First-principles data

| Crystal | Case | Method | Remark | Result |
|---|---|---|---|---|
| MgZnO2:H (space group Pmc2₁) with H substituting 3.12% of O, [H_O] = 1.3×10²¹ cm⁻³ | ordered alloy, periodic array of neutral dopants, site beside 2 Mg and 2 Zn, at the undoped r2SCAN lattice, site symmetry m, no spin-orbit coupling | LAK on r²SCAN geometries | not checked against measurements; another form is close in energy, and other methods may prefer it | dopant scattering potential for electrons (rms matrix element times cell volume, between states 0.74 Å⁻¹ apart and 1.26 eV from the band edge) 180 eV Å³ |
| MgZnO2:Al (space group Pmc2₁) with Al substituting 6.25% of Zn, [Al_Zn] = 1.3×10²¹ cm⁻³ | ordered alloy, periodic array of neutral dopants, at the undoped r2SCAN lattice, no spin-orbit coupling | TASK on r²SCAN geometries | not checked against measurements | dopant scattering potential for electrons (rms matrix element times cell volume, between states 0.74 Å⁻¹ apart and 1.26 eV from the band edge) 19 eV Å³ |
| Zn2SnO4 (P4122) with Zr on 3.12% of the Zn sites (7.7×10²⁰ cm⁻³) | periodic array of neutral dopants, site beside 6 O, at the undoped r2SCAN lattice, site symmetry 2, no spin-orbit coupling | TASK on r²SCAN geometries | not checked against measurements; another form is close in energy, and other methods may prefer it | dopant scattering potential for electrons (rms matrix element times cell volume, between states 0.63 Å⁻¹ apart and 1.11 eV from the band edge) 67 eV Å³ |
| crystalline Si3Ge (P-4m2) with 3.8×10²⁰ cm⁻³ of C impurities at 1.04% Si-site occupancy | ordered alloy, periodic array of neutral dopants, site beside 4 Si, at the undoped r2SCAN lattice, site symmetry -42m, no spin-orbit coupling | r²SCAN | not checked against measurements; another form is close in energy, and other methods may prefer it | dopant scattering potential for electrons (rms matrix element times cell volume, between states 0.57 Å⁻¹ apart and 0.21 eV from the band edge) 65 eV Å³ |